{"formula": "Ge3 Mo1 O9", "sg": "#1", "xc": "DFT (r2SCAN)", "volume [Å³/atom]": 12.0}
{"formula": "Cd1 Ni1 O2", "sg": "#166", "xc": "r²SCAN+U", "largest atomic magnetic moment [μB]": 1.70, "spontaneous magnetization [T]": 0.00, "energy advantage of parallel spin alignment over the best alternative arrangement [meV per magnetic atom]": -5}